Calculated properties

| compound | symmetry | theory | remark | formation energy [eV per atom] |
|---|---|---|---|---|
| Co3Au3Sn2 | P-4m2 | BEEF-vdW | doubtful: it includes the strain energy of another functional's geometry | 0.2 |
| MoFeCo4Al2 | R-3m | AM05 | doubtful: it includes the strain energy of another functional's geometry | -0.3 |
| CaPbTe2 | P4/mmm | PET-OMAD-S (machine-learned potential) | - | -1.0 |
| In2Ga5P6Sb | R3m | r2SCAN | - | -0.4 |